Sr6Cd5 (space group Immm, orthorhombic) by r2SCAN → largest atom-resolved magnetic moment 0.08 μ_B, magnetic polarization J 0.01 T, abs(P(EF)) 3 %
Na3GdI3Br3 (space group Cm, monoclinic) by r²SCAN+rVV10 (remark: the magnetic order is undecided) → largest atom-resolved magnetic moment 6.98 μ_B, magnetic polarization J 0.24 T, min(E_non-FM) − EFM 0.0 meV per magnetic atom
Sr5Si2P (space group I4/mcm, tetragonal) by r²SCAN+rVV10 (remark: the magnetic order is undecided) → largest atom-resolved magnetic moment 0.05 μ_B, magnetic polarization J 0.05 T, abs(P(EF)) 19 %
Cu3VO6 (space group Cmc21, orthorhombic) by r²SCAN+U → largest atom-resolved magnetic moment 0.70 μ_B, magnetic polarization J 0.00 T, min(E_non-FM) − EFM -1 meV per magnetic atom